We ran r2SCAN with HSE06 band edges on Si at the Ce position in cubic CeO2 (remark: a further charge may be stable) and found that its maximum stable charge state, q_max is 4 e and its lowest stable defect charge state is 0.00 e.

When an In atom (bonded to 5 O at 2.09 to 2.12 Å) in underdense amorphous InGaZnO4 of density 4.75 g/cm³ (no defects, quench #8) is calculated with HSE06 on r2SCAN geometries (remark: such values missed their lab check, which had only other elements; a learned potential made the glass), the ¹¹⁵In C_Q is 253 MHz.